First-principles data

When K2NaBiF6 [P4/mmm, tetragonal] (at 6 GPa) is calculated with rev-vdW-DF2, the theoretical E_g (direct) is 3.218 eV. When NaTi2CSb [P4/mmm] is calculated with rSCAN, the volume per atom is 16.4 Å³ per atom.